Within r2SCAN meta-GGA, the cobalt boride CoB2 (Pnma) (no spin) is found to have a mass density of 5.48 g/cc, a cohesive energy of 5.63 eV/atom and a total density of states (TDOS) at EF of 0.39 per eV per atom.
Within DFT (PBE), the strontium silver aluminum silicide SrAgAl2Si (I4mm) is found to have a mass density of 4.41 g/cc, an energy relative to competing phases of -40 meV per atom, a cohesive energy of 3.46 eV/atom and a total density of states (TDOS) at EF of 0.23 per eV per atom.
Within r2SCAN meta-GGA, Y2O2Se (P-3m1) is found to have a mass density of 5.54 g/cc and a cohesive energy of 6.71 eV/atom.
Within r²SCAN+U, the sodium thallium iron oxide NaTlFe2O6 (R3) is found to have a mass density of 6.77 g/cc and a total density of states (TDOS) at EF of 0.046 per eV per atom.